Calculated properties

1. ZrCo2 [Fd-3m], neutral Co vacancy, 24-atom cell: DFT (PBEsol) density of states within about 0.4 eV of the Fermi level 1.281 states/eV per atom
2. Mo2SeTe3 [P3m1], neutral Mo-on-Te antisite (site 3 of 3), 24-atom cell: rev-vdW-DF2 mean outward shift of the defect site's first shell of neighbours -0.155 Å, largest shift of a host atom 0.157 Å
3. ScZnSi [P-6m2, #187], neutral B at an interstitial site (B_i), 36-atom cell: DFT (r2SCAN) largest shift of a host atom 0.320 Å
4. TaWSSe3 [P3m1, #156], substitutional Nb impurity at the W site (Nb_W), 25% Nb: DFT (LDA) density of states within about 0.4 eV of the Fermi level 0.478 states/eV per atom
5. ordered In0.6Al0.2Ga0.2N [Cm, #8]: vdW-DF-C09 volume 14 Å³/atom
6. TiCoGa5 [P4/mmm, #123], substitutional Zr impurity at the Ti site (Zr_Ti), 1 in 4: DFT (PBE) lattice constant a 4.101 Å, lattice constant c 6.568 Å, mean distance from the doped site to its 14 nearest neighbours 2.942 Å, change in volume per atom 1.426 %
7. ordered Ba0.5Sr0.5ZrO3 [Pmn21, #31]: rigid-ion Morse (force field) (remark: doubtful) energy of mixing from SrZrO3 and BaZrO3 in the Pnma structure 11.00 meV/atom
8. CaHfIrZn [F-43m]: DFT (LDA) density of states within about 0.4 eV of the Fermi level 0.558 states/eV per atom